Calculated properties

| Compound | Space group | System | Functional | Result |
|---|---|---|---|---|
| I$_2$V | P$\bar{3}$m1 | - | r2SCANh | net magnetic moment 1.00 μB per atom |
| ordered SnS$_{0.75}$Se$_{1.25}$ | Cm | Cm-type order, 54% pairs of dissimilar atoms | PBE+D3(BJ) | formation energy -0.43 eV per atom |
| GeO$_8$Si$_2$Sn | P1 | - | PET-OMat-S (machine-learned potential) | volume 17.2 Å³ per atom |
| ordered Zr$_{0.5}$Ti$_{0.5}$O$_2$ | Cmmm | +0.5% biaxial strain parallel to (001) | PET-OMAD-S+D3(BJ) (machine-learned potential) | volume 11.4 Å³ per atom |